compound, space group, case, theory, Seebeck coefficient at 900 K and a carrier concentration of 1e+18 cm⁻³ [μV/K], Seebeck coefficient at 900 K and a carrier concentration of 1e+19 cm⁻³ [μV/K], Seebeck coefficient at 900 K and a carrier concentration of 1e+20 cm⁻³ [μV/K]
ordered Mg0.2Cd0.8Te, I-4m2, mobile electrons, r²SCAN + spin-orbit coupling, -372, -187, -61